- triclinic RuAs$_4$ (space group P$\bar{1}$): DFT-r2SCAN electron band mass 0.49 mₑ
- orthorhombic ZnNiPdO$_4$ (space group Imma): r2SCAN+U electron band mass 0.57 mₑ